Simulation summary

We ran r2SCAN on calcium borohydride borate (Ca3(BH4)3(BO3)) (space group #36) (remark: signs depend on the cell's orientation) and found that its linear electrooptic coefficient r13 (electronic only) is -0.33 pm/V, its linear electrooptic coefficient r51 (electronic only) is -0.33 pm/V, its linear electrooptic coefficient r33 (electronic only) is 0.17 pm/V, its linear electrooptic coefficient r42 (electronic only) is 0.13 pm/V and its linear electrooptic coefficient r23 (electronic only) is 0.13 pm/V.
We ran r2SCAN on Na3Sn2ClF6 (space group #167) and found that its max. polar LO freq. is 509 cm-1.
We ran r2SCAN on CuAlS2 (space group P-4m2) and found that its high-frequency edge of the phonon DOS is 506 cm-1, its highest Γ-point LO phonon wavenumber is 503 cm-1, its mean vibrational frequency is 252 cm-1, its Debye temperature from the first moment of the phonon density of states is 483 K, its largest phonon band gap is 49 cm-1 and its zero-point energy (ZPE) is 46.8 meV/atom.
When SrTi2O5 (space group C2) is calculated with r2SCAN, the powder SHG coefficient is 5.94 pm/V, the largest second-harmonic generation d coefficient for all-parallel polarisations is 11.6 pm/V and the Miller's rule coefficient Δ is 0.110 pm/V.
When CoFeCrO4 (space group #74) is calculated with HSE06, the ε∞ is 5.22, the RI is 2.29, the optical birefringence is 0.110, the normal-incidence reflectance below the band gap is 0.153 and the clamped-ion polarisability is 10.2 Å³ per formula unit.
We ran r2SCAN+U on CaV2O(PO4)2 (space group Pnma) (at 600 K) and found that its lattice thermal conductivity along the a axis within a single 100 nm grain is 1.5 W/(m·K), its phonon thermal conductivity in the b direction inside one 100 nm grain is 1.7 W/(m·K) and its single-grain lattice thermal conductivity κl (c axis, 100 nm grain) is 0.97 W/(m·K).
When SnP2Se3S3 (space group #146) is calculated with r2SCAN and r2SCAN+rVV10, the refractive index n⊥ for polarisation normal to c is 2.915 and the refractive index nc (E ∥ c) is 2.286.
When BaMg2P2 (space group P-3m1) is calculated with r2SCAN+SOC, the intrinsic thermopower at 900 K with a scattering rate proportional to the density of states is -494 μV/K.